RhCp(cod)/CH3OH thermal ALD process for Rh on Rh(211), doses: 10 Pa for 2 s then 100 Pa for 10 s, with 5 s purges, cod: 1,5-cyclooctadiene
functional: a mean-field microkinetic model on optB88-vdW//rev-vdW-DF2 (worse than guessing on published processes)
remark: this model missed its lab check; every site acts as a step edge in the model; the precursor already loosens a ligand as it lands; the model has no sink for the precursor's carbon, so any that stays limits growth; no growth of Rh, with solid C favoured; that may be false, as this functional puts deposition too far uphill; may be a numerical spike
net growth per cycle (GPC) of Rh at 300 °C: 0.00 atoms/nm²